DFT results

At the optB88-vdW//rev-vdW-DF2 level, the reaction AlH3(N(CH3)3)* → AlH2(N(CH3)3)* + H* on Al/Ni-terminated NiAl(110) precovered with 1.8 (Cp) per nm² (slab cell with a surface area of 1.64 nm²) (remark: the same calculation in rev-vdW-DF2 missed its lab check on clean surfaces' barriers; the clean surface's cell may differ in width) shows a ΔΔE_TS (covered − clean, each vs. gas phase) of 0.12 eV.
At the RPBE//rev-vdW-DF2 level, the reaction Rh(acac)(cod)* → Rh(CH3C(O)CHC(CH2)O)(cod)* + H* on Rh(111) precovered with 3.8 NH per nm² (1.57 nm² cell, acac: acetylacetonate, cod: 1,5-cyclooctadiene) (remark: the barrier may be too high, as the path starts above the reactants' lowest state) shows a ΔΔE_TS (covered − clean, each vs. gas phase) of 1.21 eV.
At the optB88-vdW//rev-vdW-DF2 level, the reaction Ru(chd)* → Ru* + chd* on Ru(0001) precovered with 1.9 C6H6 per nm² (1.59 nm² cell, chd: 1,3-cyclohexadiene) (remark: the same calculation in rev-vdW-DF2 missed its lab check on clean surfaces' barriers; the saddle is mainly another motion than the bond's breaking; the clean surface's cell may differ in width) shows a ΔΔE_TS (covered − clean, each vs. gas phase) of 2.17 eV.
At the rev-vdW-DF2 level, the reaction of adsorbed MoOCl4 with adsorbed B to give adsorbed MoOCl3 and adsorbed BCl on Mo(110) pre-covered with 23.2 B atoms per nm² (slab cell with a surface area of 1.12 nm²) (remark: this method missed its lab check on clean surfaces' barriers; the barrier may be too high, as the path starts above the reactants' lowest state; the clean surface was searched harder than the layer; DFT didn't follow the whole path; it binds differently on the clean surface) shows a ΔΔE_TS (covered − clean, each vs. gas phase) of 3.47 eV.
According to RPBE//rev-vdW-DF2, the reaction Ir(MeCp)(chd)* + O* → Ir(cyclo[C(CH2)CHCHCHCH])(chd)* + OH* on Ir(111) precovered with 7.4 O per nm² (1.61 nm² cell, chd: 1,3-cyclohexadiene) (remark: the clean surface's cell may differ in width) has a ΔΔE_TS (covered − clean, each vs. gas phase) of 0.58 eV.
At the RPBE//rev-vdW-DF2 level, the reaction Ti(N(CH3)2)4* → Ti(CH3NCH2)(N(CH3)2)3* + H* on Si-terminated C54-TiSi2(111) precovered with 8.8 Si per nm² (slab cell with a surface area of 1.82 nm²) (remark: the barrier may be far too high, as the path may not begin at the reactant's lowest pose; the search may have missed a lower arrangement of the layer; the clean surface was searched harder than the layer; it binds differently on the clean surface) shows a ΔΔE_TS (covered − clean, each vs. gas phase) of -0.54 eV.
At the RPBE//rev-vdW-DF2 level, the reaction Al(CH3)3* → Al(CH3)2* + CH3* on Al-terminated θ-CuAl2(001) precovered with 1.6 hfac per nm² (1.83 nm² cell, hfac: hexafluoroacetylacetonate) (remark: the barrier may be far too high, as the path may not begin at the reactant's lowest pose; the surface itself rearranges; the layer rearranges into a higher form than its reference, and a lower one may exist; the clean surface's cell may differ in width) shows a ΔΔE_TS (covered − clean, each vs. gas phase) of 0.55 eV.
At the rev-vdW-DF2 level, the splitting of surface-bound MoOCl4 into adsorbed MoOCl3 and one chlorine adatom on the silicon-terminated (112) face of tetragonal MoSi2 precovered with 19.4 molybdenum atoms per square nanometer (slab cell with a surface area of 1.24 nm²) (remark: this method missed its lab check on clean surfaces' barriers; the saddle has no imaginary mode on a rigid slab; an earlier saddle may be higher; the clean surface's value is doubtful) shows a ΔΔE_TS (covered − clean, each vs. gas phase) of -4.98 eV.